PbVCO (space group P3m1), +1.5% shear, axes [1-100] and [0001]; PBEsol; mean distance to the closest neighbouring atom: 1.934 Å; distance from oxygen to the closest atom in its first coordination shell: 1.642 Å; maximum first-shell O–neighbour separation r_max: 1.642 Å
Ba2BiNbO6 (space group P4/mmm), P = 1.5 GPa; LDA; mean density of states in a window of roughly ±0.2 eV centred on EF: 0.125 states/eV per atom
CdCl2, 2D sheet; HSE06@PBE; computed bandgap: 5.3 eV
In2Al5 (space group R-3m), -1.2% uniaxial strain along [11-20]; PET-OMAD-S (machine-learned potential); energy relative to the unstrained structure: 0.235 meV atom⁻¹; uniaxial stress (tension positive): -0.444 GPa
Mn5Cu3 (space group I4/mmm); PBEsol (remark: not the ground state; doubtful); magnetization M: 0.9 μ_B/atom
TiMoCN (space group P3m1), uniaxial [1-100] strain of +0.5%; PBE; mean atomic volume: 10 Å3/atom
HfTi5C3N3 (space group Pm), +3% shear, axes [001] and [010]; PBE; mean density of states in a window of roughly ±0.4 eV centred on EF: 0.319 states/eV per atom; energy relative to the unstrained structure: 5.565 meV atom⁻¹; tangential stress: 5.766 GPa
Bi2MoO6 (space group Cmce), P = 4 GPa; HSE06@PBE (remark: doubtful: the step to a band edge, which was taken from another method's bands, may not hold here); computed bandgap: 0.6 eV [measured: Bi2MoO6 (Pca21) at ambient pressure: optical gap = 2.72 eV (direct transition assumed, diffuse reflectance Tauc plot)]
chalcopyrite LiGaTe2; r²SCAN (remark: doubtful); effective mass of electrons: 0.54 m0
MgB2F8 (space group P-3m1); PBE+D3(BJ) (remark: without LO-TO splitting); highest Γ-point phonon frequency: 1210 cm-1
GaAlNP (space group Pmm2), uniaxial [100] strain of -0.75%; PBEsol; maximum first-shell Al–neighbour separation r_max: 1.954 Å; mean lateral strain ε_lat: 0.227 %
Ta2O5 (space group Cm); HSE06@PBE; computed bandgap: 4.9 eV [measured: Ta2O5 (phase not stated): band gap = 4.0 eV (n-type)]